First-principles data

* InGaZnO4 in the amorphous phase, In atom (neighbours O at 2.08, 2.28, 2.31, 2.38 and 2.47 Å; nearest metal Zn at 2.92 Å; 2.24 Å from the defect) with the most spin in its sphere at an O vacancy holding two H (charge +1; as one H on metal and a hydroxyl; the missing O was bonded to 1 In and 2 Ga; nearest metals Ga at 2.0 Å, Ga at 2.2 Å, In at 2.3 Å, Zn at 2.9 Å and Zn at 3.0 Å): DFT (r2SCAN) (remark: not checked against measurements; a learned potential made the glass; it may ionize in a larger cell; this method's Ga and In couplings were 30 to 70% too small in two measured radicals; the isotropic part lacks core polarization; this form is never the stable one in HSE06) isotropic ¹¹⁵In hyperfine coupling 5810 MHz, principal ¹¹⁵In hyperfine value (smallest in size) 5753 MHz, principal ¹¹⁵In hyperfine value (middle in size) 5754 MHz, principal ¹¹⁵In hyperfine value (largest in size) 5921 MHz